| formula | space group | case | method | remark | result |
|---|---|---|---|---|---|
| Co1 Cr2 Se4 | C2/m | - | DFT (PBEsol) | - | d_min(Se–first shell) 2.416 Å; longest Se bond length in the first coordination shell 2.561 Å |
| Au4 Ce1 Ga1 Zn1 | P42/mmc | - | DFT (LDA) | doubtful: it includes the strain energy of another functional's geometry | ΔEf -0.5 eV per atom |
| Mg2HgZnTe4 | Cm | - | PET-OMAD-S (machine-learned potential) | - | ΔEf -0.5 eV per atom |
| F (fluorine) | R-3m | - | vdW-DF2 | - | effective mass of electrons 1.50 mₑ |
| Cd2Ga2Sn3 | P-1 | P-1 order with 50% unlike pairs | HSE12 | - | N(E) within ~0.4 eV of EF 0.358 states/eV per atom |
| Ba2 Bi1 O6 Sb1 | C2/m | - | DFT (LDA) | - | harmonic mean of the directional hole effective masses 0.827 mₑ |
| Al1 La3 O9 Y2 | P3m1 | - | BEEF-vdW | doubtful: it includes the strain energy of another functional's geometry | ΔEf -3.2 eV per atom |
| CuBr2 (copper(II) bromide) | I-42d | - | DFT (r2SCAN) | - | N(E) within ~0.2 eV of EF 1.419 states/eV per atom |
| InNbO4 (indium niobate) | C2/c | at the lattice parameters of BiNbO4 | DFT (r2SCAN) | - | strong-absorption onset (α = 10 μm⁻¹) 3.295 eV; reflectivity R(λ = 589 nm) 17.22 %; refractive index n (λ = 589 nm) 2.419; absorption index k at 589 nm 0.000; refractive index n (λ = 193 nm) 2.074; absorption index k at 193 nm 1.242 |
| C5H5Cl3Ti | P21/m | at 1 GPa | r2SCAN+D3(BJ) | - | harmonic mean of the directional hole effective masses 3.327 mₑ |
| Ge3 S3 Sc2 Te3 | R3m | - | DFT (LDA) | - | calculated bandgap energy 0.0 eV |
| Fe2Ru9Cu | P4/mmm | +1.5% biaxial strain in the (001) plane, other dimensions held | DFT (PBEsol) | - | N(E) within ~0.4 eV of EF 1.212 states/eV per atom; spin polarization near the Fermi level -3.31 %; largest local magnetic moment (spin contribution) 1.307 μB; ΔE vs. the undeformed cell 10.79 meV/atom; avg. in-plane stress (+ = tension) 8.873 GPa |
| C1 Ge4 Si4 Sn1 | I-4m2 | [110]–[001] shear strain: +6.75% | AM05 | - | N(E) within ~0.2 eV of EF 0.170 states/eV per atom |
| F2 Mn1 Sn2 Te2 | P-4m2 | - | hybrid DFT (HSE06) | - | cell volume per atom 24 Å^3/atom |
| Ca2 O6 Sn1 Ta1 | R3 | - | MS-PBEl | - | calculated bandgap energy 0.0 eV |
| Ge2 La1 Pd1 Pt1 | I-4m2 | - | r2SCAN+SOC | - | N(E) within ~0.2 eV of EF 0.564 states/eV per atom |